DFT results

RPBE//rev-vdW-DF2 gives the reaction AlCpI* → Al(Cp)* + I* on Al/Cu-terminated η2-CuAl(001) (axes b < c < a) (remark: this method puts whole depositions too far uphill; an adsorbate has partly split) a surface reaction energy ΔE, each adsorbate in its own cell of -0.12 eV.

rev-vdW-DF2 predicts that the reaction Hf(CH3O)(MeCp)2(CH3)(NH2)* → Hf(CH3O)(MeCp)2(CH3)* + NH2* on Hf/N-terminated HfN(100) (remark: this method puts whole depositions too far uphill) has a surface reaction energy ΔE, each adsorbate in its own cell of -0.46 eV.

HSE06-D3(BJ)//r²SCAN+rVV10 predicts that the reaction O-H* + O-Y(OH)2* → (O)2Y(OH)* + H2O (condensation; following O-H* + YCp3 → O-Y(C5H5)2* + CpH and then O-Y(C5H5)2* + H2O → O-Y(C5H5)(OH)* + CpH and then O-Y(C5H5)(OH)* + H2O → O-Y(OH)2* + CpH; the grafted Y is bonded to two O and one OH of the surface) on a-SiO2 at a surface coverage of 4.1 OH/nm² (A_cell = 1.45 nm²) (remark: not checked against measurements; a surface group had already gained or lost an atom, unlike in the equation; may be largely strain; one patch of a glass that a learned potential made; the starting fragment isn't quite the equation's) has a ΔE_rxn (to separated products) of 0.83 eV, a reaction energy with the products still adsorbed of -0.06 eV and a desorption energy of the gas-phase product of 0.89 eV.

optB88-vdW//rev-vdW-DF2 predicts that the fragmentation of adsorbed Al(C2H5)F2 into AlF2 and C2H5 adspecies on Al-terminated Ni2Al3(10-11) (remark: this method puts whole depositions too far uphill) has a surface reaction energy ΔE, each adsorbate in its own cell of 0.30 eV.

rev-vdW-DF2 gives H2(ads) → 2 H(ads) on Cp-covered Rh(211) (2.2 Cp nm⁻²) (slab cell with a surface area of 1.78 nm²) (remark: not checked against measurements; the layer rearranges into a higher form than its reference, and a lower one may exist; it may split as it lands) a surface reaction energy ΔE, each adsorbate in its own cell of -0.79 eV.

optB88-vdW//rev-vdW-DF2 predicts that *CCNH → *CCN + *H over Pt(111) (remark: not checked against measurements) has a surface reaction energy ΔE, each adsorbate in its own cell of -0.03 eV.

optB88-vdW//rev-vdW-DF2 predicts that HCHO(ads) → CH2(ads) + O(ads) on Ru(0001) with 1.3 nm⁻² of preadsorbed hexafluoroacetylacetonate (1.59 nm² cell, hfac: hexafluoroacetylacetonate) (remark: not checked against measurements) has a surface reaction energy ΔE, each adsorbate in its own cell of -1.14 eV.

r²SCAN+rVV10//rev-vdW-DF2 gives splitting of SiI2OCH(CH3)2* into CH3CH(CH3)O* + SiI2* on the mixed silicon/titanium-terminated Ti5Si3(0001) surface (remark: not checked against measurements; run without spin, with rev-vdW-DF2's change with spin added; the program warned about an electronic state) a surface reaction energy ΔE, each adsorbate in its own cell of -1.16 eV.

rev-vdW-DF2 gives the reaction cyclo[CCHCHCHCH]* → cyclo[CCCHCHCH]* + H* on Mo/N-terminated β-Mo2N(001) (remark: not checked against measurements) a surface reaction energy ΔE, each adsorbate in its own cell of -0.08 eV.

optB88-vdW//rev-vdW-DF2 predicts that CH3CH2OH(ads) → CH2CH2OH(ads) + H(ads) on Ir(111) at a CO precoverage of 7.8 nm⁻² (slab cell with a surface area of 1.03 nm²) (remark: not checked against measurements; the layer rearranges into a higher form than its reference, and a lower one may exist) has a surface reaction energy ΔE, each adsorbate in its own cell of 0.48 eV.

r²SCAN+rVV10 gives the etch step *CoCl + *Cl → CoCl2(g) (the Co is an adatom, and takes Cl from the terrace) on Co(0001) at a terrace loading of 4.8 Cl/nm² (0.84 nm² slab cell) (remark: not checked against measurements; the open-shell product is less sure) a net reaction energy after product desorption of 2.83 eV, a product desorption energy of 2.80 eV and a product desorption energy, starting from its lowest-energy adsorption mode found of 3.01 eV.

rev-vdW-DF2 on r²SCAN+rVV10 geometries gives the reaction Si-CH3 + CH3OH → Si-OCH3 + CH4 of one molecule with one Si-CH3 bond in porous low-k organosilicate glass (SiCOH) with two methyl groups per three Si atoms (simulated as Si27C18O45H54) (one site picked for a low-lying TS, d(Si–C) = 1.84 Å, attacked Si bound to 3 O + 1 C, leaving C to 3 H + 1 Si, ∠Si–C–X = 111°, 111°, 112°) (remark: the same calculation in r2SCAN+rVV10 missed its lab check on reaction energies; the glass is a bond-switching model) an energy of reaction (referenced to the free gas and pristine glass, with the byproduct desorbed to the gas phase, negative when favorable) of -1.19 eV.

optB88-vdW//rev-vdW-DF2 gives SiICH3(ads) → CH3(ads) + SiI(ads) on C49-TiSi2(021) (Si termination, a < c < b) (remark: not checked against measurements) a surface reaction energy ΔE, each adsorbate in its own cell of -0.35 eV.

r²SCAN+rVV10 gives the etch step (*Si)GeF3 + HF(g) + H2O(g) → *SiH + GeF4(g) + H2O(g) (HF breaking the last Ge-Si back bond, with H2O as the proton's relay; once the site has reacted with 2 HF) on Si0.5Ge0.5(100)-(2×1), with one H on each dimer atom (at the Ge that starts bonded to F at 1.73, F at 1.75, F at 1.75 and Si at 2.39 Å, whose 2.39 Å bond breaks, 1.22 nm² cell) (remark: not checked against measurements; may include the relief of strain in an etched pit; one random arrangement of the alloy) a net energy change from isolated reactants to isolated products of 0.25 eV, a reaction energy before product desorption (relative to isolated reactants) of -0.72 eV and a desorption energy E_des of both gas-phase products of 0.97 eV.

rev-vdW-DF2 gives the fragmentation of adsorbed CH3NC(CH3)NCH into CH3NC(CH3)N and CH adspecies on Al-terminated NiAl(100) (remark: not checked against measurements) a surface reaction energy ΔE, each adsorbate in its own cell of -1.32 eV.

rev-vdW-DF2//r²SCAN+rVV10 predicts that the reaction F* + H* → HF(g) (recombinative desorption) at facing atoms of two dimer rows (Ge-F and Sn-H) on otherwise clean Ge(001)-2×1 (2.56 nm² cell) (remark: not checked against measurements) has an energy of reaction to the separated products of 0.62 eV, a ΔE_rxn (adsorbed products, before desorption) of 0.39 eV and a desorption energy of the gaseous product of 0.24 eV.

HSE06-D3(BJ)//r²SCAN+rVV10 gives the reaction NH2* + H* → NH3(g) (recombinative desorption) at two neighbouring top atoms (In-NH2 and In-H) on H-passivated InN(0001), except at the reaction site (θ_H = 0.75 ML, cell area 1.30 nm²) (remark: not checked against measurements; a structure isn't fully relaxed; its electronic state is in doubt; the surface rearranged as it relaxed) a ΔE_rxn (adsorbed products, before desorption) of -0.10 eV and a desorption energy of the gaseous product of 1.44 eV.

r²SCAN+rVV10 gives the etch step (*Ge)2(*GeF)SiF + F2(g) → (*Ge)(*GeF)SiF2 + *GeF (F2 breaking the Si-Ge back bond; Ge in place of three of the site's Si neighbours) on Si(100)-(2×1), with one F on each dimer atom (1.18 nm² cell) (remark: not checked against measurements) a reaction energy from separated reactants to product of -6.60 eV.

r²SCAN+rVV10//rev-vdW-DF2 gives the splitting of SiH3SiH2SiH2* into SiH2SiH2* and SiH3* on the scandium/silicon-terminated (010) face of ScSi (c the shortest axis, b the longest) (remark: not checked against measurements; an adsorbate has partly split) a surface reaction energy ΔE, each adsorbate in its own cell of -0.58 eV.

PBE0-D3(BJ) on r²SCAN+rVV10 geometries predicts that the reaction Si-O + HF → Si-F + H-O of one molecule with one Si-O bond in glassy La2Si2O7 (min. found across such bonds) (remark: the same calculation in r2SCAN+rVV10 missed its lab check on reaction energies; a learned potential made the glass; the search is unsure in glasses with a metal) has a reaction energy ΔE referenced to the isolated molecule and the bare glass, negative if favorable of -1.13 eV.

optB88-vdW//rev-vdW-DF2 predicts that the decomposition of SiHBr3* into SiBr3* and H* over the Mo/Si-terminated (110) facet of MoSi2 in its tetragonal phase (remark: not checked against measurements) has a surface reaction energy ΔE, each adsorbate in its own cell of 0.05 eV.

r²SCAN+rVV10//rev-vdW-DF2 predicts that the splitting of surface-bound Ru(CH2C(CH)CH2)(CO)3 into Ru(CO)3 and CH2C(CH)CH2 adsorbates on the aluminum/ruthenium-terminated (110) face of RuAl (remark: this method puts whole depositions too far uphill; a ligand is bound by another atom than usual; the slab's lower magnetic state isn't used) has a surface reaction energy ΔE, each adsorbate in its own cell of 0.34 eV.

optB88-vdW//rev-vdW-DF2 gives SiCl2N(CH3)2* dissociation to SiClN(CH3)2* and Cl* on NiSi(010) with mixed Ni/Si termination (indexed with b < a < c) (remark: not checked against measurements) a surface reaction energy ΔE, each adsorbate in its own cell of -0.75 eV.

rev-vdW-DF2 predicts that the reaction dmap* + H2O2* → Hdmap* + OOH* on Cu(111) (Hdmap: 1-dimethylamino-2-propanol, dmap: 1-dimethylamino-2-propoxide) (remark: not checked against measurements) has a surface reaction energy ΔE, each adsorbate in its own cell of 0.19 eV.